Simulation summary

r2SCAN meta-GGA gives LiCd<sub>2</sub>InSe<sub>4</sub> (I-42m) a volume per atom of 28 Å^3/atom.

r2SCAN meta-GGA gives KTl2TaSe4 (I-42m) a unit-cell parameter a of 7.963 Å, a cell length c of 8.062 Å, a ρ of 6.138 g/cc, a mean nearest-neighbour distance of 2.727 Å and a mean separation ⟨d⟩ between thallium and its 4 closest neighbors of 3.225 Å.